Calculated properties

PBEsol gives the band of the symmetric Ge-Si stretch of SiH2 bonded to two Ge (one mode per cell) at the reacting site after the step SiH2(g) → SiH2* (at the two atoms of one dimer (bare Ge and bare Ge)) on clean Si(001)-(2×1) surface (2.4 nm² supercell) (remark: the product may have lower forms) a harmonic wavenumber of 382 cm-1.
RPBE at r²SCAN's lattice gives F on O's site next to P on Si's site in α-quartz SiO2 (P3221) (charge 0, C1 symmetry, local vibrational mode: the 3rd highest of 3, mostly of atoms other than the defect's P and F, in a phonon gap) (remark: its lab check passed, but had no case like this) a harmonic wavenumber of 878 cm-1.